Simulation summary

When the Ga-B pair (Ga_As–B_Ga) in gallium monoarsenide (charge +1, spin 1/2, about Cs symmetry, nucleus: As with 4 Ga at 2.45 to 2.48 Å, 3.79 Å from the atom with the most spin, mean of 2 alike) is calculated with r2SCAN on HSE06 geometries (remark: probably depends on the cell's size), the arsenic-75 quadrupolar coupling constant CQ is 30.5 MHz and the spin-up minus spin-down electron count in the atom's Voronoi cell is 0.032 electrons.